First-principles data

According to HSEsol, Au₂GaSn₂ (Cmc2₁, No. 36) has a volume of 23.4 Å^3/atom.
At the M06-HF level, Sr4HgPb2 (R-3m) shows a calculated energy band gap of 4.23 eV.
At the PBEsol+DMFT level, Pt₄NiCu₃ (P4/mmm, No. 123) shows a maximum PM-phase persistent d-shell moment of 0.424 Bohr magnetons, a maximum short-time (τ = 0) d-shell moment of 1.082 Bohr magnetons and a ratio of the quasiparticle effective mass to the band mass of 1.324.
According to LDA, HfNbCoSi2 (I-4m2) has a volume of 14.9 Å^3/atom.